First-principles data

Gd,Si-codoped polar orthorhombic (Pca2_1) Hf$_{0.5}$Zr$_{0.5}$O$_{2}$ with Gd on 12.5% and Si on 6.25% of the cation sites and compensating vacancies on 3.12% of the O sites, stress-free, one quasi-random Hf13Zr13Gd4Si2O62 cell; DFT-LDA (remark: not checked against measurements; a more distorted form of the stress-free polar phase is lower); lattice constant a 5.189 Å; lattice constant b 5.041 Å; lattice constant c 5.063 Å
Hf$_{0.5}$Zr$_{0.5}$O$_{2}$ in the tetragonal P42/nmc structure with Ga replacing 18.8% of the cations, charge-balanced by vacancies on 4.69% of the O sites, stress-free, one quasi-random Hf13Zr13Ga6O61 cell; r2SCAN+rVV10 (remark: this method missed its lab check; the tetragonal cell is distorted, and is tetragonal only on average); energy relative to the polar Pca21 phase -57.2 meV per formula unit
the gas-phase reaction Al(C2H5)2(dmap) → Al(CH3N(CH2)CH2CH(CH3)O)(C2H5) + C2H6, dmap: 1-dimethylamino-2-propoxide; RPBE//PBE0-D3(BJ) (remark: not checked against measurements); reaction enthalpy at 298 K 45.2 kJ/mol
diamond-cubic germanium, carbon–hydrogen defect pair (C$_{Ge}$–H$_{i}$), net spin 1 μB at charge 0 and 0 μB at charge -1, in a metastable form at charge -1; hybrid DFT (HSE06) (remark: such energies were too low in their lab check); vertical photoionization energy (electron release from charge -1) 0.48 eV; vertical emission energy if radiative (hole capture at charge -1) 0.31 eV
4H-silicon carbide, boron at an interstitial site (B$_{i}$), 4H polytype, charge 0, spin 1/2, about Cs symmetry, nucleus: C with 1 B at 1.39 Å and 2 Si at 1.77 Å, with the most spin; PBEsol on HSE06 geometries (remark: this charge is never the stable one); isotropic ¹³C hyperfine coupling a 43.8 MHz; axial ¹³C hyperfine coupling b (A∥ = a + 2b) 35.4 MHz; net spin on the atom (in its Voronoi cell) 0.368 electrons
beta-gallia (space group C2/m, #12), lanthanum-for-gallium substitution (La$_{Ga}$), octahedral Ga site, neutral; HSE06 (partly with r2SCAN force constants) + T-matrix (remark: not checked against measurements); resonant phonon-scattering frequency 1.5 THz
gas-phase electron-impact dissociative ionization TiCl$_{3}$(NH$_{3}$) + e⁻ → Cl⁺ + TiCl$_{2}$(NH$_{3}$) + 2e⁻; CCSD(T)//ωB97X-D3(BJ) (remark: not checked against measurements; some of this molecule's thresholds have a large triples correction); thermochemical threshold energy at 0 K 17.48 eV
gaseous Mo(C4H6), name: (butadiene)molybdenum; binary-encounter-Bethe (BEB) theory on Hartree-Fock orbitals with an ωB97M-V threshold (remark: not checked against measurements; Hartree-Fock's electronic state may differ from DFT's; a ground state's spin is unsure); electron-impact ionization rate coefficient (Maxwellian electrons, kT = 2 eV) 1.8e-15 m³/s; electron-impact ionization rate coefficient (Maxwellian electrons, kT = 3 eV) 8.7e-15 m³/s; electron-impact ionization rate coefficient (Maxwellian electrons, kT = 5 eV) 3.8e-14 m³/s; electron-impact ionization rate coefficient (Maxwellian electrons, kT = 10 eV) 1.5e-13 m³/s